{"compound": "LaZn4", "space_group": "#63", "system": "(100) face, 6.2 Å film", "method": "r2SCAN+SOC", "remark": "doubtful", "DOS within ~0.2 eV of EF [states/eV per atom]": 0.685}
{"compound": "ZrIrCuAl", "space_group": "#216", "system": "(110) face, 4.4 Å film", "method": "DFT-LDA", "DOS within ~0.2 eV of EF [states/eV per atom]": 1.068}
{"compound": "Ta2CN", "space_group": "#187", "method": "DFT (PBEsol)", "DOS within ~0.2 eV of EF [states/eV per atom]": 0.497, "average band velocity magnitude at EF [10⁵ m/s]": 4.038}
{"compound": "RuPtNiAl3", "space_group": "#99", "system": "(110) face, 4.3 Å film", "method": "DFT (PBEsol)", "DOS within ~0.2 eV of EF [states/eV per atom]": 0.730}
{"compound": "FeIr2Rh", "space_group": "I4/mmm", "system": "(100) surface, 7.6 Å film", "method": "TM", "DOS within ~0.2 eV of EF [states/eV per atom]": 1.116, "spin polarisation near the Fermi level [%]": -5.28, "maximum spin magnetic moment on a single atom [Bohr magnetons]": 3.074}
{"compound": "WRh4Pt4", "space_group": "I4/mmm", "system": "(001) surface, 7.8 Å film", "method": "DFT (PBEsol)", "DOS within ~0.2 eV of EF [states/eV per atom]": 1.134}
{"compound": "FePt4Pd", "space_group": "#123", "method": "vdW-DF2", "DOS within ~0.2 eV of EF [states/eV per atom]": 1.236, "spin polarisation near the Fermi level [%]": 2.20, "maximum spin magnetic moment on a single atom [Bohr magnetons]": 2.969}
{"compound": "TaSn2", "space_group": "#180", "system": "(11-20) face, 3.6 Å film", "method": "DFT (r2SCAN)", "DOS within ~0.2 eV of EF [states/eV per atom]": 0.601}
{"compound": "Pd2Ni2Zn3", "space_group": "R-3m", "method": "DFT (r2SCAN)", "DOS within ~0.2 eV of EF [states/eV per atom]": 0.488}
{"compound": "Y2RhPd", "space_group": "#225", "method": "DFT (r2SCAN)", "DOS within ~0.2 eV of EF [states/eV per atom]": 0.478, "average band velocity magnitude at EF [10⁵ m/s]": 7.122}
{"compound": "Zr4NbPd3", "space_group": "P4/mmm", "system": "(110) surface, 9.6 Å film", "method": "hybrid DFT (HSE06)", "DOS within ~0.2 eV of EF [states/eV per atom]": 0.852}
{"compound": "MoPt4", "space_group": "#87", "method": "hybrid DFT (HSE06)", "DOS within ~0.2 eV of EF [states/eV per atom]": 0.654}